First-principles data

Formula	Case	Theory	Remark	Result
clean GaN(112̄0) surface	neutral B atom on Ga's site, surface supercell of 1.14 nm²	RPBE//r2SCAN+rVV10	r2SCAN+rVV10 missed its lab check	segregation energy from the fifth atomic layer to the top atomic layer (negative if favourable) -1.84 eV; segregation energy from the fifth atomic layer to the second atomic layer (negative if favourable) -0.36 eV; segregation energy from the fifth atomic layer to the third atomic layer (negative if favourable) -0.01 eV; segregation energy from the fifth atomic layer to the fourth atomic layer (negative if favourable) -0.07 eV
clean AlN(112̄0) surface	neutral As atom on N's site, simulation cell of area 1.07 nm²	rev-vdW-DF2//r2SCAN+rVV10	r2SCAN+rVV10 missed its lab check	segregation energy from the fifth atomic layer to the top atomic layer (negative if favourable) -4.33 eV; segregation energy from the fifth atomic layer to the second atomic layer (negative if favourable) -0.71 eV; segregation energy from the fifth atomic layer to the third atomic layer (negative if favourable) -0.40 eV; segregation energy from the fifth atomic layer to the fourth atomic layer (negative if favourable) -0.06 eV
clean AlN(112̄0) surface	neutral Ca atom on Al's site, simulation cell of area 1.07 nm²	r2SCAN+rVV10	this method missed its lab check; includes a rearrangement of the surface	segregation energy from the fifth atomic layer to the top atomic layer (negative if favourable) -3.28 eV; segregation energy from the fifth atomic layer to the second atomic layer (negative if favourable) -0.89 eV; segregation energy from the fifth atomic layer to the third atomic layer (negative if favourable) -0.39 eV; segregation energy from the fifth atomic layer to the fourth atomic layer (negative if favourable) -0.23 eV
bare A face of GaAs(111) reconstructed with 2×2 periodicity	neutral B atom on Ga's site, surface supercell of 1.66 nm²	HSE06-D3(BJ)//r2SCAN+rVV10	r2SCAN+rVV10 missed its lab check	segregation energy from the fifth atomic layer to the top atomic layer (negative if favourable) 0.00 eV; segregation energy from the fifth atomic layer to the third atomic layer (negative if favourable) -0.14 eV
clean GaN(11-20)	neutral Sc atom on Ga's site, 1.14 nm² cell	HSE06-D3(BJ)//r2SCAN+rVV10	r2SCAN+rVV10 missed its lab check	segregation energy from the fifth atomic layer to the top atomic layer (negative if favourable) -0.52 eV; segregation energy from the fifth atomic layer to the second atomic layer (negative if favourable) -0.07 eV; segregation energy from the fifth atomic layer to the third atomic layer (negative if favourable) -0.02 eV; segregation energy from the fifth atomic layer to the fourth atomic layer (negative if favourable) 0.02 eV
clean AlN(112̄0) surface	neutral Mg atom on Al's site, simulation cell of area 1.07 nm²	RPBE//r2SCAN+rVV10	r2SCAN+rVV10 missed its lab check	segregation energy from the fifth atomic layer to the top atomic layer (negative if favourable) -1.03 eV; segregation energy from the fifth atomic layer to the second atomic layer (negative if favourable) -0.09 eV; segregation energy from the fifth atomic layer to the fourth atomic layer (negative if favourable) 0.04 eV